Simulation summary

We ran HSE06 on a two-Si-coordinated N dangling bond with extra H near the interface of Si₃N₄ and the polar faces of Al₀.₂₅Ga₀.₇₅N (Al₀.₂₅Ga₀.₇₅N(0001) metal face/a-Si₃N₄ interface 1, 3.3 Å into the Si₃N₄) (remark: one site in one model; shallow levels aren't counted; a lower structure may be missing) and found that its lowest-energy charge state over the entire Al₀.₂₅Ga₀.₇₅N bandgap is 0.00 e.